{"compound": "Ag3BO3", "space_group": "R32", "method": "r²SCAN", "crystal density [g/cc]": 6.79, "energy relative to the most stable decomposition products [meV/atom]": 58, "cohesive energy per atom [eV/atom]": 4.30, "density of states at the Fermi level [per eV per atom]": 0.14}
{"compound": "CdFeF4", "space_group": "P21/c", "method": "r2SCAN+U", "crystal density [g/cc]": 4.97}
{"compound": "LiLa2Sb4", "space_group": "P-4m2", "method": "r²SCAN", "crystal density [g/cc]": 6.41, "energy relative to the most stable decomposition products [meV/atom]": 107, "cohesive energy per atom [eV/atom]": 3.75, "density of states at the Fermi level [per eV per atom]": 0.45}
{"compound": "güggenite (Cu2MgO3)", "method": "r²SCAN", "crystal density [g/cc]": 5.54, "energy relative to the most stable decomposition products [meV/atom]": 35, "cohesive energy per atom [eV/atom]": 4.47}
{"compound": "TbNiGa", "space_group": "P-62m", "method": "PBE", "crystal density [g/cc]": 8.78, "energy relative to the most stable decomposition products [meV/atom]": 12, "density of states at the Fermi level [per eV per atom]": 0.91}
{"compound": "TiNi2Al4Si3", "space_group": "I4/mmm", "method": "PBE", "crystal density [g/cc]": 4.10, "energy relative to the most stable decomposition products [meV/atom]": 111, "cohesive energy per atom [eV/atom]": 4.59, "density of states at the Fermi level [per eV per atom]": 0.49}
{"compound": "Ce3TlN", "space_group": "Pm-3m", "method": "r²SCAN", "crystal density [g/cc]": 8.50, "energy relative to the most stable decomposition products [meV/atom]": -68, "cohesive energy per atom [eV/atom]": 4.70, "density of states at the Fermi level [per eV per atom]": 0.88}
{"compound": "ClO2F", "space_group": "P212121", "method": "r2SCAN+rVV10", "crystal density [g/cc]": 2.42, "energy relative to the most stable decomposition products [meV/atom]": -5, "cohesive energy per atom [eV/atom]": 2.29}
{"compound": "TiIrPt2", "space_group": "P4/mmm", "method": "r²SCAN", "crystal density [g/cc]": 17.76, "energy relative to the most stable decomposition products [meV/atom]": 12, "cohesive energy per atom [eV/atom]": 6.65, "density of states at the Fermi level [per eV per atom]": 0.58}
{"compound": "Cs3PuO4(OH)2·3H2O", "space_group": "C2/c", "method": "r2SCAN+rVV10", "crystal density [g/cc]": 4.76, "energy relative to the most stable decomposition products [meV/atom]": -8, "cohesive energy per atom [eV/atom]": 4.05}
{"compound": "K2NiSb2", "space_group": "Cmcm", "method": "PBE", "crystal density [g/cc]": 3.93, "energy relative to the most stable decomposition products [meV/atom]": 21, "cohesive energy per atom [eV/atom]": 2.72, "density of states at the Fermi level [per eV per atom]": 0.177}
{"compound": "ScVH4", "space_group": "P63/mmc", "method": "r²SCAN", "crystal density [g/cc]": 3.55, "energy relative to the most stable decomposition products [meV/atom]": 114, "cohesive energy per atom [eV/atom]": 3.41, "density of states at the Fermi level [per eV per atom]": 0.22}